TcK2FCl5 (space group I4mm) by r2SCAN+SOC → electronic density of states near the Fermi level (within about 0.2 eV) 1.165 states/eV per atom